formula & symmetry & system & method & average NH$_3$ desorption energy for complete release [eV per molecule] & relative mass loss Δm/m$_0$ on full NH$_3$ removal [%] \\
\hline
La$_2$N$_3$H$_3$ & P$\bar{1}$ & species: NH3 & r2SCAN & 0.73 & 5.3 \\